{"formula": "orthorhombic Zr3NbTa2Au4", "sg": "Amm2", "xc": "DFT (PBEsol)", "bulk modulus [GPa]": 166}
{"formula": "monoclinic TaTi3Mo5", "sg": "Cm", "xc": "PET-OMat-S (machine-learned potential)", "bulk modulus [GPa]": 180}
{"formula": "Ca8PtIn2", "sg": "C2/m", "xc": "SevenNet-0 (machine-learned potential)", "bulk modulus [GPa]": 24}
{"formula": "monoclinic LaLuCu2O5", "sg": "Cm", "xc": "MACE-MPA-0 (machine-learned potential)", "bulk modulus [GPa]": 121}
{"formula": "Li3Al2GaS6", "sg": "Cm", "xc": "SevenNet-l3i5 (machine-learned potential)", "bulk modulus [GPa]": 58}
{"formula": "tetragonal Ca3Pd2Ag", "sg": "P4/mmm", "xc": "PET-OMat-S (machine-learned potential)", "bulk modulus [GPa]": 46}
{"formula": "trigonal ZrNbCN", "sg": "P3m1", "xc": "PET-OMat-S (machine-learned potential)", "bulk modulus [GPa]": 245}
{"formula": "orthorhombic ordered Ba0.5Ca0.5RuO3", "sg": "Pmn2_1", "xc": "SevenNet-0 (machine-learned potential)", "bulk modulus [GPa]": 148}
{"formula": "tetragonal Nb2Sn", "sg": "I4/mmm", "xc": "DFT (PBEsol)", "bulk modulus [GPa]": 166}
{"formula": "orthorhombic TaNiSi", "sg": "Pnma", "xc": "DFT (PBEsol)", "bulk modulus [GPa]": 237}
{"formula": "orthorhombic Ca2Pd3Pt3Al4", "sg": "Cmmm", "xc": "DFT (PBEsol)", "bulk modulus [GPa]": 132}
{"formula": "rhombohedral CdBiO3", "sg": "R3", "xc": "hybrid DFT (HSE06)", "bulk modulus [GPa]": 114}
{"formula": "orthorhombic Ta7In", "sg": "Cmmm", "xc": "PET-MAD-S 1.6 (machine-learned potential)", "bulk modulus [GPa]": 153}
{"formula": "Zr2Ir3Ni3", "sg": "Pmmm", "xc": "SevenNet-0 (machine-learned potential)", "bulk modulus [GPa]": 201}
{"formula": "cubic Cu12Al3Ge", "sg": "Im-3m", "xc": "PET-OMAD-S (machine-learned potential)", "bulk modulus [GPa]": 131}
{"formula": "Ti4V2C3N3", "sg": "P3m1", "xc": "PET-MAD-S 1.6 (machine-learned potential)", "bulk modulus [GPa]": 248}
{"formula": "monoclinic Ga2Te5", "sg": "C2/m", "xc": "BEEF-vdW", "bulk modulus [GPa]": 10}
{"formula": "Mg2GeSiAs4", "sg": "I-4", "xc": "MACE-MPA-0+D3(BJ) (machine-learned potential)", "bulk modulus [GPa]": 66}
{"formula": "Ta3Nb5", "sg": "Im-3m", "xc": "hybrid DFT (HSE06)", "bulk modulus [GPa]": 191}
{"formula": "RaSrCdSb2", "sg": "Cmc21", "xc": "PET-MAD-S 1.6 (machine-learned potential)", "bulk modulus [GPa]": 33}
{"formula": "monoclinic SiSnBi", "sg": "Cm", "xc": "DFT (r2SCAN)", "bulk modulus [GPa]": 26}
{"formula": "tetragonal NbAu4", "sg": "I4/mmm", "xc": "DFT (PBEsol)", "bulk modulus [GPa]": 181}
{"formula": "monoclinic Co2Ni3Cu2", "sg": "Cm", "xc": "EAM (force field)", "bulk modulus [GPa]": 162}
{"formula": "Pd2TeSe6", "sg": "P-31m", "xc": "DFT (PBEsol)", "remark": "doubtful: it relaxed to a cell whose proportions differ from the given one's by over 8%", "bulk modulus [GPa]": 76}
{"formula": "monoclinic NbCrMo4", "sg": "P2/m", "xc": "DFT (PBEsol)", "bulk modulus [GPa]": 257}
{"formula": "tetragonal CoPt2Pd2", "sg": "I4/mmm", "xc": "PET-OMat-S (machine-learned potential)", "bulk modulus [GPa]": 183}
{"formula": "monoclinic ordered KC2N2I0.5Br0.5", "sg": "C2/m", "xc": "DFT (r2SCAN)", "bulk modulus [GPa]": 13}
{"formula": "tetragonal Mg2AgGaSe4", "sg": "I-42m", "xc": "PET-OMat-S (machine-learned potential)", "bulk modulus [GPa]": 46}
{"formula": "Zn4In2AsPN8", "sg": "Pm", "xc": "PET-MAD-S 1.6 (machine-learned potential)", "bulk modulus [GPa]": 167}
{"formula": "Pt4PdCu7", "sg": "P-3m1", "xc": "SevenNet-l3i5 (machine-learned potential)", "bulk modulus [GPa]": 185}
{"formula": "hexagonal TaZn3", "sg": "P6_3/mmc", "xc": "PET-MAD-S 1.6 (machine-learned potential)", "bulk modulus [GPa]": 133}
{"formula": "FrLiZnPo2", "sg": "I-4m2", "xc": "PET-MAD-S 1.6 (machine-learned potential)", "bulk modulus [GPa]": 21}